| formula | case | method | remark | result |
|---|---|---|---|---|
| SiO<sub>2</sub> on 4H-SiC(0001) and (000-1) | C atom (bonded to 1 C at 1.52 Å and 3 Si at 1.97 to 1.98 Å; 1.6 Å from the defect's centre; 3.2 Å into the 4H-SiC from the interface at the C face (000-1) of 4H-SiC) at a Si vacancy (charge +2; 3.8 Å into the 4H-SiC from the interface at the C face (000-1) of 4H-SiC) in a stack | HSE06 ΔSCF | atoms' shifts narrowly missed their lab check; one small model of the interface; atoms move off their sites | core-level C 1s binding-energy shift (relative to the same atom without the defect) 1.91 eV |
| Mo(110), with half a layer of O in threefold hollows (2×1) | C atom (in C2H6In; bonded to 3 H and In; one of 2 alike) of the adsorbed product of the step InMe3 → InMe2* + Me*, coverage 0.89 per nm² | r²SCAN ΔSCF on r²SCAN+rVV10 geometries | not checked against measurements; the product may have lower forms | core-level C 1s binding-energy shift (relative to C bonded to 3 H and In in gaseous InMe3, after adding the adsorbate-free surface's work function) -0.15 eV; initial-state part of the C 1s shift (relative to C bonded to 3 H and In in gaseous InMe3, after adding the adsorbate-free surface's work function) 1.62 eV; final-state (screening) part of the C 1s shift (relative to C bonded to 3 H and In in gaseous InMe3, after adding the adsorbate-free surface's work function) -1.77 eV |